orthorhombic HfZrTiSnO8 [C222], 2 + 2 superlattice by PBEsol -> crystal density 5.859 g/cm^3, average nearest-neighbour interatomic distance 2.009 Å, lattice constant a 5.535 Å, lattice parameter b 10.42 Å, length of lattice vector c 11.09 Å, Ti–neighbour distance averaged over the 6 closest atoms 1.977 Å